Compound  System  Method  Remark  ³¹P Fermi contact hyperfine constant [MHz]  ³¹P dipolar HFC A_dip (A∥ = A_iso + 2A_dip) [MHz]
GaP  Li-for-Ga substitution (LiGa), charge -1, spin 1/2, about C3v symmetry, nucleus: P with 4 Ga at 2.36 to 2.38 Å, 3.75 Å from the atom with the most spin, mean of 3 alike  DD-PBE0 on HSE06 geometries  the isotropic part lacks core polarization  20.4  19.7